Computed values

PET-OMAD-S (machine-learned potential) predicts that rocksalt BaTe (Fm-3m, cubic) has a shear modulus (VRH average) of 15.68 GPa, an isotropic Young's modulus in the Voigt–Reuss–Hill (VRH) scheme of 40.08 GPa, an elastic stiffness c11 of 72.89 GPa, an elastic stiffness c12 of 8.63 GPa, an elastic stiffness c44 of 9.27 GPa and a highest Γ-point phonon frequency of the simulation cell of 98.98 cm^-1.
r²SCAN+D3(BJ) predicts that Ba2CaH6 (Fm-3m, cubic) has a static k value of 45.2.
HSE06 gives ZrGe (P63/mmc) a D(E) averaged from about 0.2 eV below to about 0.2 eV above EF of 0.260 states/eV per atom and a mean magnitude of the group velocity on the Fermi surface of 6.080 10⁵ m/s.
PBEsol predicts that CdS (R3m, rhombohedral) (remark: doubtful) has a static k value of 9.7. Measurements on CdS (P63mc) find a static permittivity of 9.53 (300 K, for longitudinal acoustic mode).
r2SCAN predicts that BGa3NP3 (Amm2, orthorhombic) has a min. optical phonon freq. at Γ (imag. as negative) of 103.3 cm^-1.
WC gives Cl6K2LaRb (R3, rhombohedral) (remark: doubtful: it includes the strain energy of another functional's geometry) a formation energy of -2.18 eV atom⁻¹.
PBEsol gives HfN4NbTi2 (Cmmm, orthorhombic) a bulk modulus K of 301 GPa.
HSE06+D3 predicts that F (R-3m) (remark: without LO-TO splitting) has a highest phonon wavenumber at q = 0 (without LO–TO splitting) of 1100 cm^-1.
HSE06 predicts that B2FeRhSr (I-4m2, tetragonal) (remark: doubtful: a missing or small moment may come from starting with too little spin, or none) has a D(E) averaged from about 0.2 eV below to about 0.2 eV above EF of 0.187 states/eV per atom.
HSE06 gives BaNi (P63/mmc, hexagonal) a min. optical phonon freq. at Γ (imag. as negative) of 53.25 cm^-1.
HSE12 predicts that C2Sb2Ti3V (P3m1, trigonal) has a calculated bandgap of 0.00 eV.
HSE12s gives LuZrZnCd (I4/mmm) a D(E) averaged from about 0.2 eV below to about 0.2 eV above EF of 0.683 states/eV per atom, a shear modulus (VRH average) of 30.40 GPa, an isotropic Young's modulus in the Voigt–Reuss–Hill (VRH) scheme of 81.01 GPa, an elastic stiffness c11 of 143.1 GPa, an elastic stiffness c12 of 27.55 GPa and an elastic stiffness c13 of 72.65 GPa.
B3PW91 gives B2NP (I-42d, tetragonal) a calculated bandgap of 3.79 eV.
r²SCAN+rVV10 predicts that NbW (Imma) has an atomic volume of 16.6 Å3/atom.
LDA predicts that Br3Cl3GaLuRb2 (P1, triclinic) (remark: doubtful: it includes the strain energy of another functional's geometry) has a mixing enthalpy with respect to R-3 Rb2LuGaBr6 and R-3 Rb2LuGaCl6 of -4.226 meV/atom.
PBEsol predicts that BaCrO3 (Pm-3m, cubic) (fixed BaMoO3 cell) has a calculated bandgap of 0.00 eV.
r²SCAN+D3(BJ) predicts that HfSe3 (P21/m, monoclinic) (uniaxial strain ε = -1.5% along [010]) has a strain-induced change in total energy of 2.387 meV/atom and a uniaxial normal stress (compression negative) of -2.143 GPa.
HSE06 predicts that Ru2SbTa (P4/mmm, tetragonal) (fixed HfRu2Sb cell) has a calculated bandgap of 0.00 eV.
WC predicts that CaSe4SnSr2 (P2/m, monoclinic) (remark: doubtful) has an electron effective mass m* of 0.41 mₑ.
HSE06 gives PdGeF6 (R-3m) (remark: doubtful: it includes the strain energy of another functional's geometry) a formation energy of -1.48 eV atom⁻¹.
PET-OMAD-S (machine-learned potential) gives Cd2Hg2SSeTe2 (Cmm2, orthorhombic) a formation energy of -0.30 eV atom⁻¹.
DD-r²SCANH gives CsMg2P2Rb (P4mm, tetragonal) a calculated Eg (direct) of 2.746 eV.
PET-MAD-S 1.6 (machine-learned potential) gives GeMo2Si7W2 (I4mm, tetragonal) (under 1.5 GPa pressure) a min. optical phonon freq. at Γ (imag. as negative) of 150.7 cm^-1.
HSE06 predicts that CuAu-ordered Ga0.5Al0.5N (remark: doubtful: it includes the strain energy of another functional's geometry) has a total-energy difference E − E_R3m of -3.77 meV/atom.